Computed values

rev-vdW-DF2//r²SCAN+rVV10 run on Si0.5Ge0.5(100)-(2×1), with one H on each dimer atom, etch step (*Si)SiF3 + HF(g) + H2O(g) → *SiH + H2O(g) + SiF4(g) (HF breaking the last Si-Si back bond, with H2O as the proton's relay; once the site has reacted with 2 HF), at a site where one Si atom starts bonded to F at 1.58, F at 1.59, F at 1.59, Si at 2.33 Å, 1.22 nm² cell (remark: r2SCAN+rVV10 missed its lab check on barriers; one random arrangement of the alloy) finished: intrinsic activation energy (relative to the adsorbed reactant) = 1.21 eV, transition-state energy relative to the separated reactants = 0.51 eV, reverse reaction barrier with the products still adsorbed = 2.36 eV
HSE06 on r²SCAN geometries run on interstitial Ag in amorphous Na₂Si₂O₅, averaged over cells with only the lowest-energy site of each counted (remark: not checked against measurements; a learned potential made the glass) finished: double donor level (+2/+1) above E_v = 0.29 eV, donor level (+1/0) above E_v = 4.05 eV, acceptor level (0/−1) above E_v = 4.28 eV
r²SCAN + transition-state theory with r²SCAN vibrations run on Rh₂Si (space group Pnma, no. 62), 0.2 at.% Rh-rich (remark: this method missed its lab check on diffusion in compounds; a lower path may exist) finished: E_a(D_f.u., ∥ c, 300 °C) for net transport of whole formula units, non-tracer = 3.29 eV, log10 of the mass-transport (not tracer) diffusion coefficient of whole formula units in cm²/s at 100 °C along the c axis = -46.7, log10 of the mass-transport (not tracer) diffusion coefficient of whole formula units in cm²/s at 300 °C along the c axis = -31.3, log10 of the mass-transport (not tracer) diffusion coefficient of whole formula units in cm²/s at 400 °C along the c axis = -26.9, c-axis Arrhenius prefactor of the net-transport diffusivity of formula units, non-tracer = 0.005 cm²/s, ΔV* of the net-transport diffusivity of whole formula units (not tracer), along c = 0.96 atomic volumes
PBE0-D3(BJ) run on gas-phase reaction Ga(NMe2)3 → GaH(NMe2)2 + MeN=CH2 finished: imaginary frequency of the transition state (absolute value) = 687 cm-1, length of the C-H bond being cleaved at the first-order saddle point = 1.686 Å, length of the Ga-N bond being cleaved at the first-order saddle point = 2.065 Å, transition-state Ga-H bond length (bond being formed) = 1.725 Å